Task: estimate the MACE-MPA-0 (machine-learned potential) result for Ba6GaN5 (P6_3/mcm).
Answer: enthalpy of formation -0.45 eV/atom

Q: What does r2SCAN give for W3Zr4MoSi8 (Pm)?
A: The enthalpy of formation is -0.42 eV/atom.